First-principles data

PBEsol gives perovskite-type NaTaO3 ((110) film at +2% biaxial strain, space group Pna21) (remark: not checked against measurements) a strain energy with respect to the stress-free structure of 32.3 meV per formula unit and an average in-plane normal stress (positive in tension) of 4.7 GPa.
PBEsol gives Ruddlesden-Popper Ba4Ti3O10 ((001) film at -2% biaxial strain, space group Fmm2) (remark: not checked against measurements) a strain energy with respect to the stress-free structure of 123.6 meV per formula unit and an average in-plane normal stress (positive in tension) of -4.8 GPa.